First-principles data

Compound, Symmetry, System, Method, Remark, Result
fcc ruthenium metal, -, "neutral interstitial hydrogen (H_i), simulation box of 27 atoms", GGA-PBE, -, DOS within ~0.4 eV of EF 0.996 states/eV per atom
trigonal Mo1 N2 W1, "P3m1, No. 156", "neutral vacancy on the tungsten sublattice (V_W), (0001) biaxial strain ε = +1%, 36-atom cell, relative to the pure elements", PET-OMAD-S (machine-learned potential), -, defect formation enthalpy ΔHf -1.5 eV
monoclinic Cr1 Pt3 Se8, "P2/m, No. 10", -, HSE, -, maximum spin magnetic moment on a single atom 3.106 Bohr magnetons
orthorhombic In1 N3 Sc2, "Immm, No. 71", "(0 0 1) facet, 9.6 Å thick film", GGA-PBEsol, -, VBM depth below vacuum 3.8 eV
hexagonal Hf2 Re3 V1, "P63/mmc, No. 194", -, SevenNet-l3i5 (machine-learned potential), -, second-order elastic constant C44 3.04 GPa; Poisson's ratio (Voigt–Reuss–Hill average) 0.479
monoclinic Mo1 Te4 W1, "Cm, No. 8", "two-dimensional structure, 3-layer", PBE+D3(BJ), -, average nearest-neighbor distance 2.719 angstrom; thickness d from the bottommost to the topmost atom 17.39 angstrom; average layer-to-layer distance 6.878 angstrom
tetragonal Hf1 O6 Pb1 Sr1 Ti1, "I-4, No. 82", -, GGA-PBE, doubtful, CBM effective mass 0.85 m_e
monoclinic Li3 P1 S3 Se1, "Cm, No. 8", "chlorine substitutional on selenium (Cl_Se), 1/8 substitution", r²SCAN, doubtful: it includes the strain energy of another functional's geometry, ΔE_sub -0.6 eV
M'-yttrium tantalate, -, "neutral vacancy on the tantalum sublattice (V_Ta), simulation box of 24 atoms", GGA-PBE, -, mean outward relaxation of the nearest neighbours around the defect 0.195 angstrom; maximum displacement of a host atom from its unrelaxed position 0.342 angstrom
TiNbC2, P4/mmm, -, MACE-MPA-0 (machine-learned potential), -, bulk modulus B0 295 GPa
monoclinic Pt1 S1 Se1, "C2/m, No. 12", "two-dimensional structure, 2-layer", optB86b-vdW, -, VBM depth below vacuum 5.4 eV
monoclinic Li1 Na1 Sb2 Se4, "Cm, No. 8", "(0 1 0) facet, 5.7 Å thick film", SCAN, doubtful: it includes the strain energy of another functional's geometry, surface formation energy 0.2 J/m^2
tetragonal Hf1 Ni2 Si2, "I4/mmm, No. 139", "(1 0 0) facet, 7.4 Å thick film", WC, -, workfunction 4.7 eV
TaNbO5, Pm, "neutral H interstitial, 28-atom cell, from the pure elements", GGA-PBEsol, doubtful: it includes the strain energy of another functional's geometry, defect formation enthalpy ΔHf 2.3 eV
monoclinic Mo1 O4 Ta1, "P21/c, No. 14", "(0 0 1) facet, 9.9 Å thick film", GGA-PBEsol, "doubtful: the cells may differ in a second way, such as a distortion that only some of them made, so their differences needn't come from the stated change", workfunction 5.4 eV
rhombohedral Li2 O6 Sb1 Ta1, "R3, No. 146", "molybdenum substitutional on tantalum (Mo_Ta), 1/4 substitution", mBJ, -, total magnetic moment per cell 1 Bohr magnetons; maximum spin magnetic moment on a single atom 0.840 Bohr magnetons